crystal, theory, remark, "Ea (exchange mechanism, adatom with surface atom) [eV]"
single Mo adatom on a coherently strained Rh bilayer on a substrate of Cu(111), r²SCAN+rVV10, "not checked against measurements; the search for paths was incomplete; the adatom is metastable, as it's lower once it enters or rearranges the surface; it may sink or react before it hops; a saddle lies slightly off the traced path; the adatom is partly embedded, or the surface buckles under it; probably depends on the cell's size; the program warned about an electronic state; the slab's magnetism may be an artefact; the added element's arrangement is assumed", 0.516